Calculated properties

| formula | space group | method | number of electrons in occupied 5p states per Sn atom | centre of gravity of the occupied Sn 5p states with respect to the Fermi energy [eV] |
|---|---|---|---|---|
| NbNiSn | F-43m | r²SCAN | 3.0 | -3.89 |